First-principles data

| Compound | Symmetry | Case | Method | Remark | Result |
|---|---|---|---|---|---|
| RbCsMgBrCl3 | I4mm | - | SCAN+rVV10 | - | calculated band gap Eg 5.34 eV |
| SrNiF6 | R-3 | in the CaNiF6 lattice | evGW0@r2SCAN | - | calculated band gap Eg 6.21 eV |
| YSc3Al4Sn4 | Cm | - | rev-vdW-DF2 | - | average DOS within approximately ±0.4 eV of the Fermi level 0.425 states/eV per atom |
| Rb2NaRhI4Br2 | C2/m | - | optB88-vdW | - | calculated band gap Eg 1.10 eV |
| Hf3CO2 | Immm | ε_biax = +2% in the (001) plane | r2SCAN | doubtful | c-axis lattice parameter 9.881 Å; largest O–ligand distance in the first coordination shell 2.376 Å |
| AlB2N3 | Cmc21 | pressurized to 4 GPa | r2SCAN | without LO-TO splitting | top zone-centre optical mode 1141 cm^-1 |
| CrGe | P213 | ε_biax = +0.5% in the (001) plane | r2SCAN | - | net magnetic moment μ 0.98 μ_B/atom |
| Zn5AgSi | P4/mmm | - | PET-OMat-S (machine-learned potential) | - | compression modulus 73 GPa |